First-principles data

crystal & space group & functional & reflectance (450 nm) [%] & reflectance (550 nm) [%] & reflectance (633 nm) [%] & reflectance (650 nm) [%] \\
\hline
Ti$_4$MnIr$_5$ & P4/mmm & r2SCAN & 53 & 52 & 50 & 50 \\
ZrGeTe & P4/nmm & r2SCAN & 43 & 40 & 37 & 36 \\
Zr$_4$CSe$_5$ & C2/m & r2SCAN & 36 & 44 & 38 & 37 \\
ScPdPt2 & P4/mmm & r2SCAN & 62 & 64 & 56 & 55 \\
Co$_2$TeSe$_3$ & C2/m & r2SCAN+rVV10 & 52 & 50 & 49 & 49 \\
Y2Ga2Al & P4/mbm & r2SCAN & 53 & 48 & 50 & 51 \\
La$_4$GeAsS$_2$ & P2/m & r2SCAN+rVV10 & 30 & 27 & 27 & 28 \\
LiZr$_3$In$_4$ & P4/mmm & r2SCAN & 50 & 49 & 51 & 51 \\
Ca2Ag3Sn4 & Fmmm & r2SCAN & 64 & 71 & 73 & 73 \\
CaLaPdGa & Amm2 & r2SCAN & 50 & 55 & 54 & 55 \\
Ti$_2$Ta$_4$W$_3$ & P$\bar{3}$m1 & r2SCAN & 47 & 47 & 48 & 49 \\
Fe2Co & I4/mmm & r2SCAN & 50 & 51 & 53 & 54 \\